Crystal  Case  Method  Remark  Mean electron affinity χ of the two faces, referenced to the bulk conduction band minimum [eV]
free-standing (100) film of 3 cation layers cut from body-centred tetragonal (P42/mnm) AlN  indices in the a, b, c = 5.3, 5.3, 3.1 Å setting, adsorbate-free  one-shot HSE06 on r2SCAN+rVV10 orbitals and geometries  not checked against measurements; the k-mesh can miss a band edge  1.47